DFT results

Q: What does revPBE give for NaLiCr₂F₈ (Immm) (+2.4% (100) biaxial strain, out-of-plane dimension fixed) (remark: doubtful: it includes the strain energy of another functional's geometry)?
A: The energy relative to the unstrained cell is -7.100 meV/atom.